First-principles data

Si(110) covered with hydrogen except at the reacting site, band of the torsion of SiH bonded to Si (mixed with the bend of H bonded to two Si; one mode per cell) at the reacting site after the step SiH3* → SiH* + H2(g) (at two bonded surface atoms (Si-SiH3 and Si-H)), 1.3 nm² supercell
functional: PBEsol
remark: not checked against measurements; the product may have lower forms
integrated IR absorption intensity per cell, polarised along the surface normal: 0.6 km/mol